DFT results

At the BEEF-vdW on rescaled rev-vdW-DF2 geometries level, subsurface interstitial N under the ferromagnetic Co(0001) surface (the most weakly bound atom of an adsorbed layer of 10.5 N atoms/nm² (5 per cell), with the others left on the surface, most stable site 2.15 to 4.3 Å deep) (remark: the same calculation in rev-vdW-DF2 missed its lab check on pure metals) shows a relative energy vs. surface N of -0.03 eV.
At the rev-vdW-DF2 level, Al/Ir-terminated IrAl(110) with N in a subsurface interstitial position (the most weakly bound atom of an adsorbed layer of 5.9 N atoms/nm² (3 per cell), with the others left on the surface, most stable site 2.15 to 4.3 Å deep) (remark: this method missed its lab check on pure metals; the layer reconstructs the surface, and other reconstructions may be lower; a whole plane shifted sideways, so it may depend on the slab's size; reference state: metastable, as a structure with two adatoms bonded lies lower) shows a relative energy vs. surface N of 2.38 eV.
According to r2SCAN+rVV10 on rescaled rev-vdW-DF2 geometries, Ni/Si-terminated NiSi(010) with N in a subsurface interstitial position (axes b < a < c, the most weakly bound atom of an adsorbed layer of 5.2 N atoms/nm² (3 per cell), with the others left on the surface, most stable site up to 2.15 Å deep) (remark: the same calculation in rev-vdW-DF2 missed its lab check on pure metals) has a relative energy vs. surface N of 2.46 eV.
At the BEEF-vdW on rescaled rev-vdW-DF2 geometries level, N at a subsurface interstitial site of Ru(10-11) (the most weakly bound atom of an adsorbed layer of 10.6 N atoms/nm² (7 per cell), with the others left on the surface, most stable site up to 2.15 Å deep) (remark: the same calculation in rev-vdW-DF2 missed its lab check on pure metals; reference state: metastable, as a structure with two adatoms bonded lies lower) shows a relative energy vs. surface N of 0.19 eV.
At the RPBE on rescaled rev-vdW-DF2 geometries level, subsurface interstitial N under the Rh(100) surface (the most weakly bound atom of an adsorbed layer of 10.4 N atoms/nm² (6 per cell), with the others left on the surface, most stable site up to 2.15 Å deep) (remark: the same calculation in rev-vdW-DF2 missed its lab check on pure metals; a whole plane shifted sideways, so it may depend on the slab's size; metastable, as a structure with one of the layer's atoms under the surface lies lower; reference state: metastable, as a structure with two adatoms bonded lies lower) shows a relative energy vs. surface N of 0.38 eV.
According to r2SCAN+rVV10 on rescaled rev-vdW-DF2 geometries, subsurface interstitial N under the Al-terminated θ-CuAl2(001) surface (the most weakly bound atom of an adsorbed layer of 9.6 N atoms/nm² (7 per cell), with the others left on the surface, most stable site 2.15 to 5 Å deep) (remark: the same calculation in rev-vdW-DF2 missed its lab check on pure metals; the layer reconstructs the surface, and other reconstructions may be lower; a whole plane shifted sideways, so it may depend on the slab's size; metastable, as a structure with another adatom moved lies lower; reference state: metastable, as a structure with another adatom moved lies lower) has a relative energy vs. surface N of -0.24 eV.